Computed values

DFT-PBEsol run on otherwise hydrogen-covered silicon (110) face, band of the rock of AsH2 bonded to Si (mixed with the bend of SiH bonded to three Si; one mode per cell) at the reacting site after the step AsH3(g) → AsH2* + H* (at two bonded surface atoms (bare Si and bare Si)), 1.3 nm² cell (remark: the product may have lower forms) finished: harmonic frequency = 597 cm⁻¹
HSE06 at r²SCAN's lattice run on α-quartz SiO2 (P3221), B on Si's site next to S on O's site, charge 0, C1 symmetry, local vibrational mode: the highest of 4, mainly a stretch of O-B (remark: its lab check passed, but had no case like this) finished: harmonic vibrational frequency = 1354 cm⁻¹